Simulation summary

Formula & Symmetry & Method & Result \\
\hline
Cs$_2$RbGdF$_6$ & P2$_1$/c & DFT (r2SCAN) & average partial charge on cesium by Bader partitioning 0.92 e; average partial charge on rubidium by Bader partitioning 0.90 e; average partial charge on gadolinium by Bader partitioning 2.30 e; average partial charge on fluorine by Bader partitioning -0.84 e \\
ZrMnP & P2$_1$/m & DFT (r2SCAN) & mean Bader basin volume V$_{Bader}$ of Zr 13.7 Å3; mean Bader basin volume V$_{Bader}$ of Mn 12.4 Å3; mean Bader basin volume V$_{Bader}$ of P 18.9 Å3 \\